Sc3C2 in P-3m1, neutral Sc vacancy (3-fold site), 35-atom cell
functional: rMS-RPBEl
electronic DOS in a window of about ±0.4 eV centered on the Fermi energy: 0.441 states/eV per atom

LaNiGe3 in I4mm, Si substituting for Ge (5-fold site), 1 in 15
functional: r2SCAN+SOC
electronic DOS in a window of about ±0.4 eV centered on the Fermi energy: 0.251 states/eV per atom

tetragonal WMo$_4$Rh$_5$ in P4/mmm, Pd substitutional on Rh (PdRh) (site 3 of 3), 20% Pd
functional: optB86b-vdW
electronic DOS in a window of about ±0.4 eV centered on the Fermi energy: 0.710 states/eV per atom

rhombohedral Ag$_2$Cr$_3$TaS$_8$ in R-3m
functional: PBEsol
remark: doubtful: the moment doesn't fit the electron count, so bands are partly filled on this k-mesh
electronic DOS in a window of about ±0.4 eV centered on the Fermi energy: 0.280 states/eV per atom
spin polarization P close to the Fermi level: 45.11 %
largest single-site spin moment (m$_{max}$): 2.726 Bohr magnetons